Calculated properties

Sr3Rh4Pb13 [Pm-3n] / r2SCAN meta-GGA / average Sr Bader charge 1.38 e / average Rh Bader charge -0.76 e / average Pb Bader charge -0.09 e
K3Mg2H7 [I4/mmm] / r2SCAN meta-GGA / average K Bader charge 0.78 e / average Mg Bader charge 1.65 e / average H Bader charge -0.81 e